At the r2SCAN level, an In dangling bond (backed by two As and two O) with Si in place of the In near the interface of Al2O3 on In-terminated InAs(001) (1.0 Å into the InAs from interface 1, its upper cation-terminated (001) face against Al2O3) (remark: one site in one model; one charge is only metastable; the defect moves or rebonds away from this site; the same calculation in HSE06 missed its lab check) shows a transition level above valence band of InAs (+1/0) of 0.67 eV. At the HSE06 level, an In vacancy near the interface of HfO2 on In-terminated InAs(001) (6.7 Å into the InAs from interface 2, the lower cation-terminated (001) face of InAs against HfO2, at a site bonded to 4 As) (remark: one site in one model; one charge is only metastable; this method missed its lab check) shows a transition level above valence band of InAs (-2/-3) of 0.58 eV, a transition level below conduction band of InAs (-2/-3) of -0.34 eV, a transition level above valence band of amorphous HfO2 (-2/-3) of 2.66 eV and a transition level below conduction band of amorphous HfO2 (-2/-3) of 2.89 eV.